crystal, system, method, remark, d_min(Ru–Ru) [Å], maximum Ru–Ru bond length [Å], Ru(surface)-Pt(adsorbate) bond distance [Å]
clean Ru(0001), "surface Ru atom (bonded to 9 Ru, and to Pt of the adsorbate; level with the adsorbate-free surface's top heavy atom; one of 3 alike) beside intact adsorbed Pt(MeCp)Me3, coverage 0.99 per nm²", r2SCAN+rVV10, "partly dissociated, with a bond stretched by over 18%; at best metastable, as a reacted form is lower", 2.57, 2.73, 2.71